Calculated properties

r2SCAN predicts that NiAu4Zn3 intermetallic (P4/mmm) has a calculated band gap of 0.00 eV.

r²SCAN + SOC predicts that C5H8O3S2 (P2_1/c) has a r2SCAN gap with the coupling of 3.19 eV.

r2SCAN predicts that ScNiAl5 intermetallic (P4/mmm) has an absorption of a small sphere in water (400 to 700 nm) of 11 μm²/μm³ and an absorption of a small sphere in water (700 to 1350 nm) of 5.7 μm²/μm³.

r2SCAN gives Ta6VAl intermetallic (Pm-3) a magnetisation of 0.11 T and a spin polarisation at Fermi level of -17 %.

r²SCAN+U predicts that CaNiVO(PO4)2 (Pnma) has an elastic constant (C11) of 206 GPa, an elastic constant (C12) of 93.4 GPa, an elastic constant (C13) of 56.8 GPa, an elastic constant (C22) of 247 GPa, an elastic constant (C23) of 27.5 GPa and an elastic constant (C33) of 113 GPa.

r²SCAN+rVV10 predicts that Y2AtCl2 (C2/m) has a volume of 29.1 Å³ per atom.

r²SCAN+rVV10 gives LaYBi2 intermetallic (R-3m) a states at the Fermi level per eV per atom of its element (La 5d) of 0.13, a states at the Fermi level per eV per atom of its element (La 4f) of 0.030, a states at the Fermi level per eV per atom of its element (Y 4d) of 0.10, a states at the Fermi level per eV per atom of its element (Bi 6s) of 0.00 and a states at the Fermi level per eV per atom of its element (Bi 6p) of 0.077.

r2SCAN predicts that the tungsten rhodium boride W2RhB2 (P4/mbm) has an interband ε2 (0.5 eV) of 52, an interband ε2 (0.75 eV) of 56, an interband ε2 (1 eV) of 43, an interband ε2 (1.25 eV) of 32, an interband ε2 (1.5 eV) of 25 and an interband ε2 (2 eV) of 23.